tetragonal tungsten trioxide (001) covered by tetragonal TiGa3(001) by r2SCAN+rVV10 (remark: this method failed a lab check: work of separation) → work of separation 1.72 J/m²
orthorhombic iron diphosphide (010) covered by Td-WTe2(001), coincidence cell 2 by r2SCAN+rVV10 (remark: this method failed a lab check: work of separation) → work of separation 0.340 J/m²
tetragonal tin dioxide (100) covered by rhombohedral iridium trifluoride (10-11) by r2SCAN+rVV10 → work of separation 0.631 J/m², shortest distance across 1.89 Å, interface dipole 0.541 eV
I4/mmm NbPd3(001) on P4/nmm PbBrF(001) by r2SCAN+rVV10 → shortest distance across 2.74 Å, interface dipole 0.0835 eV
zinc-blende aluminum antimonide (110)/tetragonal copper gallium diselenide (110) heterojunction, coincidence cell 2 by r2SCAN+rVV10 with HSE06 band edges → valence offset (film less substrate) 0.0432 eV, conduction offset (film less substrate) 0.234 eV
LiMg2Ga in Fm-3m by r²SCAN → bulk modulus 45 GPa
cubic MgSe2(100) covered by hexagonal hafnium(0001) by r2SCAN+rVV10 (remark: this method failed a lab check: work of separation) → work of separation 3.10 J/m²
Fm-3m BaO(100) on I4/mmm Sr2ZnN2(110), fit 3 by r2SCAN+rVV10 with HSE06 band edges → valence offset (film less substrate) -1.37 eV, conduction offset (film less substrate) 0.240 eV
413 MAX phase AlTi4N3(0001) deposited on monoclinic HZO(102) [ferroelectric hafnia (210)] by r2SCAN+rVV10 with HSE06 band edges (remark: this method failed a lab check: a barrier's change between two metals on one substrate) → electron barrier 1.14 eV, hole barrier 4.58 eV
Dy3FeGe3 in C2/m, No. 12 by r2SCAN+rVV10 (remark: 4f moments left out) → net magnetic moment 0.0 μB per atom
Pnma Ni2Si(001) on C2/m CuAl(11-2) by r2SCAN+rVV10 → work of separation 3.71 J/m², shortest distance across 2.31 Å, contact potential 0.451 eV
bilayer TiVSe4 by r2SCAN+rVV10 (remark: this method failed a lab check: work of separation) → work of separation 0.346 J/m²
TiCuGeAs in P4/nmm, No. 129 by r²SCAN → shear modulus 71 GPa, Young's modulus 178 GPa
Fm-3m Cu(111) on Fm-3m K2Se(111), fit 2 by r2SCAN+rVV10 (remark: this method failed a lab check: work of separation) → work of separation 0.422 J/m²
I4/mmm Y2BiO2(103) on P-6m2 WC(10-10) by r2SCAN+rVV10 → work of separation 1.65 J/m², shortest distance across 1.48 Å, contact potential -1.65 eV
rhombohedral KErTe2(10-14) covered by cubic Ca3SnO(110) by r2SCAN+rVV10 → work of separation 0.574 J/m², shortest distance across 2.99 Å, interface dipole -0.637 eV